Computed values

Ti2Pd2In, film, in (100) orientation,, thickness t ≈ 11 Å (ordered-cell indices), Cu substitution at the outermost Pd sites / GGA-PBEsol (remark: doubtful: the cells may be in different spin or electronic states, so their differences needn't come from the stated change) / net magnetic moment 0.2 μB per atom
Mn2Fe5Al (I4/mmm) / HSE06 (remark: doubtful: the run may have ended in a false, metastable or unconverged electronic or spin state) / net magnetic moment 2.1 μB per atom
La2CoNiO6 (#148) / vdW-DF-cx / net magnetic moment 0.3 μB per atom
MnFe4PtNi4 (P4mm), (110) surface, 5.4 Å film / GGA-PBEsol / net magnetic moment 1.8 μB per atom